Computed values

Calculations on Sr4Ta3NbO14 (Amm2) with hybrid DFT (HSE06) (remark: doubtful: it includes the strain energy of another functional's geometry) yield an energy of mixing from Sr2Ta2O7 and Sr2Nb2O7 in the Cmcm structure of -1.012 meV/atom.

With DFT (PBEsol), we obtain for Br substituting for S (6-fold site) in Nb3S4 (P63/m) (6.25% Br) a density of states within about 0.4 eV of the Fermi level of 0.390 states/eV per atom.

Calculations on ScCrO3 (scandium chromite) (Pnma) with PET-OMat-S+D3(BJ) (machine-learned potential) (remark: not the ground state) yield a volume of 10.2 Å³/atom.

Calculations on the beta-tungsten diphosphide (100) surface (film 7.9 angstroms in thickness) with hybrid DFT (HSE06) yield a work function of 4.77 eV.